## NiAsP (space group P2$_{1}$3)
DFT (r2SCAN) results
ΔE$_{f}$: -0.33 eV atom⁻¹